Computed values

According to PBEsol, neutral He in an interstitial position in AlB2-type ytterbium diboride (54-atom simulation cell) (remark: doubtful: the average over energy may be far from the value at the Fermi level itself, and can even change the other way) has a mean density of states in a window of roughly ±0.4 eV centred on E_F of 2.712 states/eV per atom. At the r²SCAN level, P at the Sn position (site 5 of 5) in Sn₅Ge₃Si₄ [Pm] (sublattice concentration 1/10) shows a mean density of states in a window of roughly ±0.4 eV centred on E_F of 0.169 states/eV per atom. According to r²SCAN, Nb2WSi2 [P4/mbm] has a ΔH_f of -0.5 eV/atom. According to r²SCAN, rhombohedral barium titanate (remark: doubtful: two programs disagree under PBEsol) has an arithmetic mean of the Voigt and Reuss shear moduli of 53.70 GPa, a Hill Young's modulus E_H of 139.4 GPa, a Poisson's ratio (Hill) of 0.298, an aggregate compressional wave velocity V_P of 5.600 km/s, a transverse elastic wave velocity in the polycrystal of 3.006 km/s and an elastic-constant Debye temperature T_D of 424.6 K. In experiments on BaTiO3 (P4mm), the shear modulus is 37 GPa (298 K), the Young's modulus is 110 GPa (298 K, poled ceramic), the Poisson's ratio is 0.34 (ceramic, 298 K, about 99% dense, ultrasonic), the longitudinal speed of sound is 5.5 km/s and the transverse speed of sound is 3.16 km/s (ceramic, poled, 90° cut to poling axis). At the revTPSS level, YLuTa₂O₈ [I4̄] shows a directionally averaged hole effective mass (harmonic mean) of 1.962 m₀. At the r2SCAN+D3(BJ) level, Ta at the Nb position in Zr₃NbTe₈ [R3̄m] (sublattice concentration 1/4) shows a substitutional energy of 0.2 eV. At the PBEsol level, neutral H in an interstitial position in PtAgBi₂O₆ [R3] (relative to the pure elements, supercell of 30 atoms) shows a formation energy E_f of -1.0 eV. According to BEEF-vdW, P substituting for S (site 5 of 5) in Sr2B2S5 [P1] (1 in 20) (remark: doubtful: it includes the strain energy of another functional's geometry) has a substitutional energy of 2.7 eV.